compound	symmetry	case	theory	remark	result
surface step CH₂N(ads) → HCN(ads) + H(ads) on CsCl-structured RuSi(110) with mixed Ru/Si termination	-	-	rev-vdW-DF2	this method missed its lab check	Ea from the adsorbed reactant 1.48 eV
amorphous H₁₂Si₁₀₈ (a-Si:H, 10 at.% H)	-	reaction Si-Si + H2O → Si-OH + H-Si of one molecule with one Si-Si bond, one typical bond, r = 2.35 Å, CN = 4 for the attacked Si and 4 for the leaving Si, all neighbors Si, leaving-atom angles to the bond 98°/100°/102°	rev-vdW-DF2 on r²SCAN+rVV10 geometries	barely checked against measurements; a learned potential made the glass; other bonds change too; probably about 0.2 eV too low, to judge by coupled cluster on molecules; the highest of 3 saddles	barrier height from the molecule's lowest-energy configuration adjacent to the bond 0.82 eV
m-HfO₂	-	substitutional phosphorus impurity at the oxygen site, charge -1, on the O site with 3 Hf at 2.04 to 2.14 Å, atom: Hf with 6 O at 2.05 to 2.35 Å and 1 P at 2.38 Å, 2.4 Å from the defect	HSE06 ΔSCF on r²SCAN geometries	such values missed their lab check, which had only other elements; the frozen core may make Hf's shifts 10 to 20% too large	Hf 4f core-electron binding energy shift (ΔCEBE) relative to the pristine lattice -0.97 eV
InAs (indium arsenide)	-	molybdenum in an interstitial position	r²SCAN+rVV10 with HSE06 band edges	a lower state may be missing; spin-orbit coupling matters here, and is left out; less sure for a partly filled d or f shell; a charge may not be stable; this method missed its lab check	E(3+/2+) - E_VBM 0.12 eV; E_CBM - E(3+/2+) 0.30 eV; E(2+/+) - E_VBM 0.29 eV; E_CBM - E(2+/+) 0.13 eV
NbNiAs2	Pnma	r2SCAN structure, axes b < a < c	HSE06 + Boltzmann transport with a constant mean free path	not checked against measurements	three-axis average of the transverse orbital MR at a field-mean free path product of 100 T nm 2.0 %; three-axis average of the transverse orbital MR at a field-mean free path product of 1000 T nm 51 %; orbital Δρ/ρ (B ∥ I, three-axis average, Bℓ = 100 T nm) 0.99 %; orbital Δρ/ρ (B ∥ I, three-axis average, Bℓ = 1000 T nm) 23 %
amorphous In-Ga-Zn oxide (In:Ga:Zn = 3:1:2)	-	96 O atoms, defect-free, quenched sample 6	HSE06 on r²SCAN geometries	such values missed their lab check; a learned potential made the glass	average magnitude of the ¹⁷O quadrupole coupling constant C_Q over all O atoms 3.09 MHz; mean absolute ¹⁷O quadrupolar coupling constant C_Q over the 27 sites coordinated by 3 metal atoms 4.61 MHz; mean absolute ¹⁷O quadrupolar coupling constant C_Q over the 67 sites coordinated by 4 metal atoms 2.50 MHz
an adatom of O on free-standing monolayer WSe2 (2H) under 2% biaxial compression	-	-	HSE06	the same atoms are lower as another defect; not checked against measurements	binding energy of the free neutral atom to the sheet (positive if bound) 2.00 eV
the gas-phase dissociative ionization e⁻ + GeHF2Cl → GeF2Cl + H⁺ + 2 e⁻	-	-	r²SCAN-D4//ωB97X-D3(BJ)	not checked against measurements	thermodynamic threshold energy at 0 K 16.95 eV